{"compound": "alpha-aluminium oxide", "system": "fluorine-for-oxygen substitution adjacent to a zirconium-for-aluminum substitution, charge +1, spin 1/2, about C1 symmetry, nucleus: O with 4 Al at 1.89 to 2.02 Å, 3.04 Å from the atom with the most spin", "method": "DD-PBE0 on HSE06 geometries", "isotropic ¹⁷O hyperfine coupling a [MHz]": -11.2, "axial ¹⁷O hyperfine coupling b (A∥ = a + 2b) [MHz]": -1.30, "quadrupole coupling eQVzz/h of ¹⁷O [MHz]": 2.52, "net spin on the atom (in its Voronoi cell) [electrons]": 0.011}
{"compound": "hafnon (hafnium(IV) silicate)", "system": "fluorine-for-oxygen substitution adjacent to an yttrium-for-hafnium substitution, charge -1, spin 1/2, about Cs symmetry, nucleus: O with 1 Si at 1.63 Å and 2 Hf at 2.10 to 2.16 Å, 1.63 Å from the atom with the most spin", "method": "r2SCAN on HSE06 geometries", "remark": "this charge is never the stable one; in a test radical the isotropic part was over 25% off the all-electron value", "isotropic ¹⁷O hyperfine coupling a [MHz]": -97.1, "axial ¹⁷O hyperfine coupling b (A∥ = a + 2b) [MHz]": -9.92}
{"compound": "monoclinic gallia", "system": "iron-for-gallium substitution adjacent to a tin-for-gallium substitution, charge +1, spin 5/2, on the Ga site with 6 O at a mean 2.00 Å and the Ga site with 6 O at a mean 2.00 Å, about C1 symmetry, nucleus: O with 2 Ga at 1.84 to 1.94 Å and 1 Fe at 1.96 Å, 1.96 Å from the atom with the most spin", "method": "r2SCAN on HSE06 geometries", "remark": "in a test radical the isotropic part was over 25% off the all-electron value", "isotropic ¹⁷O hyperfine coupling a [MHz]": -15.4, "axial ¹⁷O hyperfine coupling b (A∥ = a + 2b) [MHz]": -2.52}
{"compound": "α-quartz SiO2", "space_group": "P3221", "system": "C on Si's site next to interstitial K, charge 0, spin 1/2, about C1 symmetry, nucleus: O with 1 C at 1.38 Å, 1 Si at 1.64 Å and 1 K at 2.80 Å, 1.38 Å from the atom with the most spin", "method": "r2SCAN on HSE06 geometries", "remark": "in a test radical the isotropic part was over 25% off the all-electron value", "isotropic ¹⁷O hyperfine coupling a [MHz]": -17.8, "axial ¹⁷O hyperfine coupling b (A∥ = a + 2b) [MHz]": -17.0}